formula  space group  method  bulk elastic modulus [GPa]  measured
triclinic Be4Sn4P6BiSb  P1, triclinic  PET-OMat-S (machine-learned potential)  61  -
tetragonal RuRh4Pt4  I4/mmm, tetragonal  DFT-PBEsol  296  -
orthorhombic Ti4Au4AlIn3  Imm2, orthorhombic  DFT (r2SCAN)  129  -
WZ aluminum arsenide  -  DFT-PBEsol  72  AlAs (zincblende, F-43m): bulk modulus 74 GPa